DFT results

When a surface Zr atom (bonded to 5 O, and to F of the adsorbate; 1.4 Å below the adsorbate-free surface's top heavy atom) beside reacted XeF2 (split into Xe (on Zr) and 2 × F (on Zr)) on bare m-ZrO2(-111) surface (coverage 0.75 × 10¹⁴ cm⁻²) is calculated with r2SCAN+rVV10 (remark: other products may be lower), the shortest Zr–O bond length is 2.01 angstrom, the largest bonded Zr–O distance is 2.15 angstrom and the Zr(surface)-F(adsorbate) bond distance is 2.02 angstrom.